When ordered Mg$_{0.25}$Zn$_{0.75}$S [No. 121] is calculated with r2SCAN, the mean net atomic charge of Mg from Bader analysis is 1.67 e, the mean net atomic charge of Zn from Bader analysis is 0.96 e and the mean net atomic charge of S from Bader analysis is -1.14 e. We ran r2SCAN on BaCaYSbO$_{6}$ [No. 216] and found that its Sb–O nearest-neighbor distance is 1.97 Å, its Y–O nearest-neighbor distance is 2.20 Å, its Ba–O nearest-neighbor distance is 2.95 Å and its Ca–O nearest-neighbor distance is 2.95 Å. When Cr$_{4}$OF$_{11}$ [No. 3] is calculated with r2SCAN+U, the C44 is 31.3 GPa, the C55 is 33.8 GPa, the C66 is 102 GPa, the C15 is -14.0 GPa, the C25 is -10.8 GPa and the C35 is -21.7 GPa. When K3AgGe4 [Pmmn] is calculated with r2SCAN + spin-orbit coupling, the spin-splitting energy ΔE (VB) is 0.00 meV, the valence-band spin-splitting constant is 0.00 eV Å, the conduction-band spin splitting is 0.00 meV and the spin-splitting parameter α of the conduction band is 0.00 eV Å. We ran r2SCAN on Sr$_{2}$CaGeO [No. 123] and found that its unsigned quadrupole coupling constant (QCC) of Ca is 4.74 MHz, its highest nuclear quadrupole resonance frequency of calcium is 1.02 MHz, its Ge-site V$_{zz}$ is -4.83 ×10²¹ V/m², its η$_{Q}$(Ge) is 0.00, its unsigned quadrupole coupling constant (QCC) of Ge is 22.9 MHz and its highest nuclear quadrupole resonance frequency of germanium is 3.82 MHz. We ran r2SCAN on Ba$_{2}$Pd$_{17}$ [No. 166] and found that its worst-axis ρ$_{0λ}$ is 18.5 ×10⁻¹⁶ Ω m². When La$_{2}$AuGa$_{7}$ [No. 115] is calculated with r2SCAN, the Im ε$_{inter}$ at ħω = 0.5 eV is 82, the Im ε$_{inter}$ at ħω = 0.75 eV is 65, the Im ε$_{inter}$ at ħω = 1 eV is 50, the Im ε$_{inter}$ at ħω = 1.25 eV is 44, the Im ε$_{inter}$ at ħω = 1.5 eV is 36 and the Im ε$_{inter}$ at ħω = 2 eV is 29. We ran HSE06 on Y5BiP4 [R-3m] and found that its calculated VBM–CBM gap is 0.00 eV. When SrSn$_{2}$Se$_{4}$ [No. 23] is calculated with r2SCAN+rVV10, the band gap pressure coefficient is -78.6 meV/GPa, the calculated derivative of the band gap with respect to ln V is 1.93 eV, the calculated direct band gap deformation potential ∂E$_{g}$,dir/∂ln V is 0.60 eV and the bulk modulus (K) is 24.6 GPa. When CaPd$_{3}$Si$_{2}$ [No. 74] is calculated with r2SCAN, the unscreened free-electron (Drude) plasma energy is 3.57 eV, the smallest principal value of unscreened ħω_p is 3.26 eV, the first (lowest) plasmon energy is 14.47 eV, the solar-weighted absorptance of an optically thick sample is 46 %, the luminous transmittance of a 10 nm thick film is 32 % and the energy width ΔE of the hyperbolic window is 0.00 eV. We ran r2SCAN+U+rVV10 on AgCu2PdCl6 [P-1] and found that its magnetic moment per atom is 0.10 μB per atom. We ran HSE06 on Sr4BiPI2 [P2/m] and found that its calculated lowest direct bandgap is 1.44 eV, its calculated electronic band gap E$_{g}$ with SOC included is 1.13 eV and its calculated minimum direct band gap with spin-orbit coupling is 1.13 eV. When FeNiGaAl [No. 216] is calculated with r2SCAN, the Fe–Al nearest-neighbor distance is 2.50 Å, the Fe–Ga nearest-neighbor distance is 2.50 Å and the Ni–Ga nearest-neighbor distance is 2.50 Å. We ran r2SCAN on BaPbBe$_{2}$F$_{8}$ [No. 12] and found that its average volume per atom is 14.8 A^3/atom. We ran r2SCAN on Zr3VFe4 [P4/mmm] and found that its Im ε$_{inter}$ at ħω = 3 eV is 17 and its Im ε$_{inter}$ at ħω = 5 eV is 11. When Sm$_{3}$Zn$_{11}$ [No. 71] is calculated with r2SCAN, the K$_{0}$ is 82 GPa.